compound; space group; case; lab value; theory; remark; result
RbScS2; -; (11-20)-oriented slab, about 10 Å thick, with K for the outermost Rb; -; HISS; -; electron affinity χ 2.13 eV
Sr2Cu; I4/mcm; -; -; mBEEF; -; calculated bandgap 0.00 eV
Sr3Ga3Al2; P21/m; -; -; HSE; -; electronic DOS in a window of about ±0.4 eV centered on the Fermi energy 0.280 states/eV per atom
Zr3S2Se4; C2/m; -; -; SevenNet-0+D3(BJ) (machine-learned potential); -; cell volume per atom 23.6 Å3/atom
VFe2Pd6; Fmmm; -; -; GGA-PBEsol; doubtful; magnetic moment 0.60 μB/atom
CrIr3; Pm-3m; Mn replacing Ir (MnIr), 1 in 24; -; r²SCAN; -; "electronic DOS in a window of about ±0.4 eV centered on the Fermi energy 0.735 states/eV per atom; spin polarisation of the electronic states near the Fermi level 32.01 %; total spin moment m_s of the cell 14.85 μ_B; maximum local spin moment 3.425 μ_B"
MgPb2SnS4; P-1; Bi replacing Mg (BiMg), 1 in 4; -; GGA-PBEsol; doubtful; substitution energy E_sub 2.45 eV
SrMg6Zn4; P-6m2; Al substituting for Mg (12-fold site), 1 in 18; -; HSE; -; electronic DOS in a window of about ±0.4 eV centered on the Fermi energy 0.317 states/eV per atom
TiTaMnIr; F-43m; (110) surface, 6.5 Å film; -; GGA-PBEsol; doubtful; "spin polarisation of the electronic states near the Fermi level -42.77 %; maximum local spin moment 1.347 μ_B"
Sc2HfZn6; P6/mmm; -; -; r²SCAN+SOC; -; heat of formation -0.36 eV atom⁻¹
KTlTeSe4; Cm; neutral K vacancy (VK), 28-atom cell, from the pure elements; -; r²SCAN; -; energy of formation 3.19 eV
La3W2N6; I4/mmm; (101) face, 3.9 Å film; -; r²SCAN+SOC; -; electronic DOS in a window of about ±0.2 eV centered on the Fermi energy 0.360 states/eV per atom
zinc telluride; P42/mnm; -; ZnTe (F-43m): formation enthalpy = -28.5 kcal/mol (298 K); DFT-LDA; doubtful: it includes the strain energy of another functional's geometry; heat of formation -0.31 eV atom⁻¹
Au2SiTe4; I-42m; (101) face, 15.6 Å film; -; HSE; -; electronic DOS in a window of about ±0.2 eV centered on the Fermi energy 0.480 states/eV per atom
Hf2TaS4Se2; P3m1; neutral Ta-on-Hf antisite (next to 6 S), 36-atom cell; -; HSE; -; electronic DOS in a window of about ±0.4 eV centered on the Fermi energy 0.285 states/eV per atom
Mg3Zn5S8; P3m1; As replacing S (AsS) (site 5 of 8), 1 in 24; -; HSE; doubtful: it includes the strain energy of another functional's geometry; substitution energy E_sub 3.76 eV
Ge; P43212; (100) surface, 8.9 Å film, hydrogen-capped; -; LAK; doubtful: it includes the strain energy of another functional's geometry; surface energy γ relative to the bulk crystal and gas-phase H2 0.231 J/m^2
rhombohedral Mn5Al8; -; Re replacing Mn (ReMn) (next to 6 Al and 6 Mn), 1 in 10; -; HSE; -; substitution energy E_sub -0.53 eV
Ba2PN3; P-1; -; -; GGA-PBEsol; -; heat of formation -1.04 eV atom⁻¹
Ni8Cu3; C2/m; (100) surface, 3.8 Å film; -; HSE; -; magnetic moment 0.68 μB/atom
ZrTiI4; Cm; nanosheet, 2 layers; -; r²SCAN+D3(BJ); -; cleavage energy 0.28 J/m^2
Sr4Mg3; I4/mmm; (101) face, 8.1 Å film; -; GGA-PBEsol; -; E_vac − E_F 2.59 eV
ScTi2Ru3; P4/mmm; Ni replacing Ru (NiRu) (next to 6 Ru and 8 Ti), 1 in 12; -; r²SCAN; -; electronic DOS in a window of about ±0.4 eV centered on the Fermi energy 0.341 states/eV per atom
BaPt2Zn2; I4/mmm; (100) face, 8.6 Å film; -; HSE12s; -; calculated bandgap 0.00 eV
LaNi2Pt2Ga6; Amm2; -; -; HSE; -; electronic DOS in a window of about ±0.4 eV centered on the Fermi energy 0.304 states/eV per atom
SnPb5O8; P-1; -; -; mBJ; -; electron effective mass 1.04 m_0
Ti6CN3; P21/m; (100) face, 8.0 Å film; -; DFT-LDA; -; electronic DOS in a window of about ±0.2 eV centered on the Fermi energy 0.517 states/eV per atom
SrS6; C2/c; -; -; GGA-PBEsol; -; "average high-frequency dielectric constant 7.043; long-wavelength index of refraction (isotropic average) 2.654"
TlCrVI6; P312; (11-20) surface, 3.5 Å film; -; LDA+U+SOC; doubtful: a label or description may not fit the structure that was computed; electron affinity χ 4.51 eV
CoNi2Al2; -; (10-11)-oriented slab, about 9 Å thick (on the ordered crystal's own axes), with In for the outermost Al; -; HSE; doubtful; "spin polarisation of the electronic states near the Fermi level -15.14 %; maximum local spin moment 1.642 μ_B"
InRhF6; R-3; Mn replacing Rh (MnRh), 1 in 4; -; AM05; -; maximum local spin moment 3.639 μ_B
Co4Ni; Immm; (010) face, 3.5 Å film; -; GGA-PBEsol; -; magnetic moment 1.59 μB/atom